With HSEsol, we obtain for LiAs3O8 (space group P21/c, no. 14) a formation energy from the elements of -1.39 eV per atom.